Task: estimate the HSE06@PBE result for a neutral O vacancy (site 3 of 3) in orthorhombic tantalum pentoxide in Pbam, no. 55 (28-atom supercell).
Answer: calculated widest gap near the Fermi level 2.960 eV and calculated gap between filled and empty levels 2.105 eV
When undoped Ta2O5 (phase not stated) is measured, the band gap is 3.9 eV.

Q: What does DFT-HSE06 give for BeZnCd2SeTe3 in Cm?
A: The density is 5.510 g/cm³, the mean distance to the nearest neighbour is 2.532 Å, the lattice constant a is 15.97 Å, the lattice constant b is 4.318 Å, the lattice constant c is 7.535 Å and the β of the conventional cell is 118.0 °.

Task: estimate the PET-OMAD-S (machine-learned potential) result for the (110) surface of tetragonal Ca$_{2}$Sn$_{2}$AsP in P4mm, no. 99 (5.9 Å slab).
Answer: surface energy 0.41 J/m2

Task: estimate the DFT-r2SCAN result for MnCo5Zn2 in I4/mmm.
Answer: net magnetic moment 1.37 μB/atom

Task: estimate the DFT-PBEsol result for the (010) surface of orthorhombic Fe$_{5}$PtPdNi$_{3}$ in Amm2, no. 38 (5.4 Å slab).
Answer: mean distance to the nearest neighbour 2.471 Å, distance between the film's outermost nuclei 3.721 Å and shortest distance between two atoms 2.363 Å

Q: What does r2SCAN+rVV10 give for the (100) surface of tetragonal V$_{3}$Ru$_{4}$Ni in I4/mmm, no. 139 (10.5 Å slab)?
A: The surface energy is 3.08 J/m2.

Q: What does vdW-DF2 give for rhombohedral Y$_{2}$Rh$_{3}$Cu in R-3m, no. 166?
A: The density of states within about 0.4 eV of the Fermi level is 0.735 states/eV per atom.

Task: estimate the DFT-HSE06 result for the (100) surface of orthorhombic Cu$_{2}$SnTe$_{3}$ in Imm2, no. 44 (8.6 Å slab).
Answer: work function 5.30 eV

Q: What does DFT-HSE06 give for substitutional Hf in cubic gold in Fm-3m, no. 225 (1 out of 27) (remark: doubtful)?
A: The substitution energy is -1.37 eV.

Task: estimate the WC result for a (100) thin film of Y$_{3}$Sc$_{7}$ (~8 Å thick ({110} of the parent cubic lattice)).
Answer: calculated band gap 0.00 eV

Task: estimate the rMS-RPBEl result for the (110) surface of tetragonal NbAu$_{2}$Ag in P4/mmm, no. 123 (6.1 Å slab).
Answer: work function 4.40 eV

Q: What does DFT-PBEsol give for tetragonal LiLuS$_{2}$ in I4$_{1}$/amd, no. 141?
A: The elastic Debye temperature is 352.0 K.

Q: What does WC give for monoclinic CoCu$_{4}$Al$_{5}$ in C2/m, no. 12?
A: The calculated band gap is 0.00 eV.

Task: estimate the r2SCAN+D3(BJ) result for rhombohedral Y$_{2}$GeCl$_{2}$ in R-3m, no. 166.
Answer: mean electron effective mass 0.33 m_e

Q: What does DFT-PBEsol give for neutral antisite Sn on the Mg sublattice (13-fold site) in hexagonal Mg$_{6}$CoSn$_{2}$ in P-62m, no. 189 (27-atom supercell)?
A: The density of states within about 0.4 eV of the Fermi level is 0.418 states/eV per atom, the spin polarisation near the Fermi level is -3.16 % and the largest spin moment on one atom is 0.896 μB.

Q: What does LDA (VWN) give for orthorhombic Ti$_{3}$TaNb$_{2}$GeSi$_{2}$ in Amm2, no. 38?
A: The density of states within about 0.4 eV of the Fermi level is 0.783 states/eV per atom.